Pt4Zn2CdAl [Amm2]
functional: LDA
remark: doubtful: it includes the strain energy of another functional's geometry
energy of mixing from Pt4Zn3Al and Pt4Cd3Al in the I4/mmm structure: 39.41 meV/atom